First-principles data

With r2SCAN-D4//ωB97X-D3(BJ), we obtain for the gas-phase dissociative electron attachment e⁻ + Ru(allyl) → Ru + allyl⁻ (remark: not checked against measurements; an atom's spin-orbit lowering may be too small) a thermodynamic threshold energy at 0 K of 2.32 eV.
Calculations on the reaction [C2H5S2]* + MoO2Cl2 → Cl* + [C2H5S2]MoO2Cl at a full inhibitor layer of 1,2-ethanedithiol (bound by ethanedithiol + OH* → C2H5S2* + H2O; 2.7 per nm²) on a-Al2O3 with a surface OH coverage of 7.2 per nm² (1.11 nm² supercell) with ωB97M-V//r2SCAN+rVV10 (remark: not checked against measurements; one patch of a glass that a learned potential made; the separated products may be too high; the slab has a lower form) yield a ΔE, separated reactants → separated products of -0.07 eV.
Calculations on initially bare α-quartz SiO2(0001), closed by siloxane bridges, after adsorbing 2.8 HBr per nm² (1.44 nm² cell) with HSE06//r2SCAN+rVV10 (remark: a rebuilt layer, which a real surface needn't reach) yield a highest occupied state of the slab's upper half relative to the vacuum level of -8.47 eV and a vacuum-referenced CBM projected on the upper half of the slab of -1.35 eV.
Calculations on an O atom (of a hydroxyl; neighbours Zn at 1.96 Å (which has 3 O), Zn at 2.16 Å (5 O), In at 2.22 Å (3 O); H at 0.984 Å; 0.98 Å from the defect) at interstitial H (charge -1; as a hydroxyl; nearest metals Zn at 2.3 Å, Zn at 2.6 Å, In at 2.9 Å, In at 3.0 Å and In at 3.3 Å) in a-InGaZnO4 at a low density of 5.24 g/cm³ with r²SCAN (remark: such values missed their lab check; a learned potential made the glass; metals trap two of the electrons, and in HSE06 such forms are almost never as stable as charge +1) yield a ¹⁷O quadrupolar coupling constant C_Q of -4.87 MHz and a quadrupolar asymmetry of 0.36.
Calculations on an In atom (neighbours O at 2.09, 2.11, 2.13, 2.13 and 2.16 Å; nearest metal In at 3.28 Å; 4.83 Å from the defect) at an O vacancy (charge +1; the missing O was bonded to 1 In and 2 Zn; nearest metals In at 1.7 Å, Zn at 2.1 Å, Zn at 2.7 Å, In at 3.6 Å and In at 3.6 Å) in amorphous In-Zn-O with In:Zn = 5:1 with HSE06 on r2SCAN geometries (remark: not checked against measurements; a learned potential made the glass; this method's Ga and In couplings were 30 to 70% too small in two measured radicals; the isotropic part lacks core polarization; this form is never the stable one in HSE06) yield an isotropic ¹¹⁵In HFCC of 94.0 MHz, an A_min(¹¹⁵In) (hyperfine principal value of smallest magnitude) of 90.0 MHz, an intermediate-magnitude principal value of the ¹¹⁵In hyperfine tensor of 90.0 MHz and a ¹¹⁵In hyperfine interaction along the principal axis of strongest coupling of 103 MHz.
Calculations on gaseous Si(NH3)⁻ (quartet, in loosely held pieces, anion of: amminesilicon) with ωB97X-D3(BJ) yield a Hirshfeld charge of the silicon atom of -0.91 e and a Hirshfeld atomic spin population of silicon of 2.89.
With RPBE + transition-state theory with a kT/h prefactor, we obtain for regular Al-O bonding site near the all-amorphous interface of Al2O3 on InGaZn4O7 (2.9 Å into the amorphous Al2O3 from interface 1, total charge 0, reaction: Al-O + H2 → Al-H + H-O) (remark: one path at one site in one model; the reactants have a lower arrangement; not checked against measurements) a log10 of the ZPE-corrected forward rate constant in s⁻¹ at 125 °C of 9.5 and a log10 of the ZPE-corrected forward rate constant in s⁻¹ at 400 °C of 11.1.
With transition-state theory on optB88-vdW//r2SCAN+rVV10, we obtain for the reaction [C2H5O]* + HfCp2Me2 → Me* + [C2H5O]Hf(C5H5)2Me (HfCp2Me2 = bis(cyclopentadienyl)dimethylhafnium) at a full inhibitor layer of ethanol (bound by EtOH → C2H5O* + ½ H2; 6.7 per nm²), less one molecule per cell, on bare W(110) (1.48 nm² cell, gas at 10 Pa) (remark: not checked against measurements; the reference layer relaxed to a lower form; the separated products may be too high; with estimated vibrations) an activation energy from the local Arrhenius slope for gaseous product desorption at 250 °C of 1.31 eV and a lg(k_des/s⁻¹) for gaseous product desorption, T = 250 °C of 8.7.
Calculations on the isolated neutral Mg–As diatomic system (vs. E_cm, classical scattering on the repulsive part of V(r), lowest state found) with scalar-relativistic Hartree-Fock (remark: not checked against measurements) yield a momentum-transfer cross section at 100 eV of 3.12 Å², a momentum-transfer cross section at 300 eV of 1.79 Å², a momentum-transfer cross section at 1000 eV of 0.888 Å² and a momentum-transfer cross section at 3000 eV of 0.405 Å².
With r2SCAN+rVV10, we obtain for a Se vacancy near the interface of amorphous HfO2 on monolayer WSe2 (1.6 Å into monolayer WSe2 from interface 2, site bonded to 3 W) (remark: one site in one model; shallow levels aren't counted) an energetically favoured charge state with the Fermi level at the valence-band maximum of single-layer WSe2 of 0.00 e and a q_stable (E_F = E_CBM of monolayer WSe2) of -1 e.
Calculations on the cell's unreacted Si-H bonds (6, held in place) around the step Si-H* + HfCp(NMe2)3 → Si-Hf(C5H5)(NMe2)2* + HNMe2 on H/Si(100)-(2×1) at 1 ML coverage (one H on each dimerized Si) (cell area 1.2 nm²) with PBEsol Born charges (remark: not checked against measurements; the product may have lower forms; rough, from few k-points) yield a summed IR stretch intensity (after the step, E ⊥ surface) of 58 km/mol.
With r²SCAN, we obtain for Ga on In's site at the I1 stacking fault on (0001) in hexagonal InN in No. 186 (net charge 0 e) a gallium Bader net charge at the nearest site to the fault plane of 1.64 e, a distance between gallium and its closest atom, for Ga on the site nearest the fault plane of 1.992 angstrom, a QTAIM charge of Ga at a site remote from the fault of 1.64 e, a Ga nearest-neighbour distance far from the fault plane of 1.991 angstrom and a relaxation volume at a bulk-like site far from the fault plane of -9.5 Å^3.
Calculations on an O atom (bonded to 4 In at 2.11 to 2.30 Å) (the lower in coupling of 2 such) in a-In2O3 (sample 3, generated by quenching, no defect introduced) with r²SCAN (remark: such values missed their lab check; a learned potential made the glass) yield a ¹⁷O quadrupolar coupling constant C_Q of 2.19 MHz and a quadrupolar asymmetry of 0.51.
Calculations on the removal of one surface atom as SiCl(g) on 4H-SiC(0001), with one OH on each top Si atom, after replacing 6.1 OH per nm² by Cl (0.98 nm² cell) with r2SCAN+rVV10 (remark: not checked against measurements; an upper bound; on the hexagonally stacked one of this polytype's two terraces; the starting surface has a lower form) yield a ΔE_removal at the most favorable site found, with any ligands drawn from the surface of 8.86 eV.
Calculations on the reaction PH3(g) + CH3* → PH2* + CH4(g) (exchange with a surface group; the molecule's H atom bonds to the surface group's C atom, and the rest of the molecule stays on the surface) at a surface Ga atom at the trench's edge on otherwise clean GaAs(001)-β2(2×4) (a neighbouring As bears H, 2.55 nm² cell) with transition-state theory on HSE06-D3(BJ)//r2SCAN+rVV10 (remark: not checked against measurements) yield a log10 of the reaction rate per free site in s⁻¹ from the gas at 1 Torr and 400 °C of -2.9, a log10 of the reaction rate per free site in s⁻¹ from the gas at 1 Torr and 550 °C of -2.0, a log10 of the reaction rate per free site in s⁻¹ from the gas at 1 Torr and 700 °C of -1.3, a log10(k/s⁻¹) from the adsorbed state at 400 °C of 0.7, a log10(k/s⁻¹) from the adsorbed state at 550 °C of 2.8 and a log10(k/s⁻¹) from the adsorbed state at 700 °C of 4.2.
With r2SCAN+rVV10, we obtain for Br-substituted hydroxylated hexagonal La2O3(0001) (rearranged OH termination, 2.5 OH replaced per nm²) (1.20 nm² surface cell) (remark: a rebuilt layer, which a real surface needn't reach) a mean Bader charge of added Br bonded to 3 La of -0.76 e and a d_Br-La (avg.), added Br bound to 3 La of 3.248 angstrom.
With LAK ΔSCF on r2SCAN geometries, we obtain for an In atom (neighbours O at 2.08, 2.12, 2.13, 2.16 and 2.28 Å; nearest metal Ga at 3.09 Å; 2.58 Å from the defect) at interstitial H (charge +1; as a hydroxyl; nearest metals Ga at 2.4 Å, Zn at 2.6 Å, In at 2.6 Å, Ga at 2.7 Å and Zn at 2.9 Å) in amorphous indium gallium zinc oxide with an atomic ratio of In:Ga:Zn = 1:3:2 (remark: not checked against measurements; a learned potential made the glass; without the cell's charged background, about 0.2 eV higher per unit of positive charge) an In 3d XPS binding energy shift vs. the mean over In atoms in the defect-free film of 0.44 eV.
With r2SCAN+rVV10, we obtain for Ti single atom on pristine 1T-phase HfS2 monolayer, free-standing (where the atom settles on the sheet) (remark: this method missed its lab check) a vertical distance from the sheet midplane of 2.33 angstrom.
With ωB97M-V//ωB97X-D3(BJ), we obtain for the dissociation of gaseous MnI into Mn and I atoms (remark: not checked against measurements; includes a large, rough spin-orbit shift) a bond dissociation energy at 0 K of 1.97 eV.
Calculations on the reaction AlHF2* → AlF2* + H* on Ir(111) with RPBE//rev-vdW-DF2 (remark: no saddle was found on the path) yield a maximum energy along the proposed reaction path, relative to the gas-phase reactant of -1.75 eV.
With optB88-vdW//rev-vdW-DF2, we obtain for the reaction Ti(N(CH3)2)2Cl2(g) + 3 SiH3N(CH3)2(g) → TiSi2(s) + 5 CH3NCH2(g) + SiCl2(g) + 7 H2(g) (remark: this method missed its lab check, putting depositions too far uphill) a reaction energy without zero-point or thermal corrections of 8.83 eV, a Gibbs free energy of reaction at 200 °C and 1 bar partial pressure of each gas of 2.25 eV, a Gibbs free energy of reaction at 300 °C and 1 bar partial pressure of each gas of 1.11 eV and a Gibbs free energy of reaction at 400 °C and 1 bar partial pressure of each gas of -0.05 eV.
With harmonic transition-state theory on rev-vdW-DF2, we obtain for SiCl2N(CH3)2* → N(CH3)2* + SiCl2* on Si-terminated TaSi2(10-12) (remark: this method missed its lab check on barriers; the barrier may be far too high, as the path may not begin at the reactant's lowest pose) a base-10 logarithm of the forward reaction rate constant in s⁻¹ at 200 °C of 4.3, a base-10 logarithm of the forward reaction rate constant in s⁻¹ at 300 °C of 5.9, a base-10 logarithm of the forward reaction rate constant in s⁻¹ at 400 °C of 7.0 and a log10 k_b (s⁻¹ per site, unit coverages) at 300 °C of 7.8.
Calculations on Ca and Ta co-doped wurtzite AlN (4.17% and 2.08% of cation sites, respectively) (cell and ions relaxed to zero stress, single Al45Ca2TaN48 SQS cell) with r²SCAN (remark: the same calculation in r2SCAN+rVV10 missed its lab check) yield an electromechanical coupling coefficient k_t² of 7.6 %.
Calculations on atomic H on the Co/Si-terminated CoSi(100) surface (1.3 H atoms/nm², most stable site) with rev-vdW-DF2 (remark: this method missed its lab check on pure metals; the clean slab may be magnetic) yield an E_ads(H) vs. ½ H2(g) (exothermic if < 0) of -0.23 eV.